Computed values

RPBE predicts that Sn diffusion along the coincidence interface of Cu(111) with bcc Ta(110) (matched at 14:10 surface cells, rotated by 10.2°, Ta strained by 3.1% and -2.7%) (remark: the same calculation in r2SCAN missed its lab check; an idealized interface; may depend on the cell's width) has an energy barrier for migration along [$\bar{1}$01] of the pair formed by Sn on a Cu site and a Cu vacancy of 1.08 eV and an energy barrier for migration along [1$\bar{2}$1] of the pair formed by Sn on a Cu site and a Cu vacancy of 1.08 eV.